[PET-OMat-S (machine-learned potential)] Y2SiWO8 (space group #82), +1.5% uniaxial strain along [001]: energy relative to the unstrained structure = 1.438 meV per atom, axial stress under uniaxial loading (tensile positive) = 2.571 GPa
[GGA-PBEsol] SnI2, sheet, on the lattice of GeI2: ionization potential = 5.43 eV
[rev-vdW-DF2] ordered Cd0.5Zn0.5GeS2 (space group #99), at 3 GPa: cell volume per atom = 19.8 Å^3/atom
[MACE-MPA-0+D3(BJ) (machine-learned potential)] ordered Mg0.5Zn0.5O (space group #156), P3m1 order with 12% unlike pairs: cell volume per atom = 12.0 Å^3/atom